Computed values

When GeS2 in No. 137 (gap: G0W0) is calculated with the Bethe-Salpeter equation (on r2SCAN's bands), the binding energy of the lowest singlet exciton by the Bethe-Salpeter equation is 0.245 eV.